BiIn3Te6 (space group P21/m) was studied in r2SCAN, where its calculated density equals 5.76 g cm⁻³, its E_hull (compound itself excluded from the hull) equals 16 meV per atom and its cohesive energy of the solid equals 2.70 eV/atom.

Within r2SCAN, CoW2TiB3(130) (space group Cmcm) (no spin) is found to have a surface energy of 3.37 J/m2.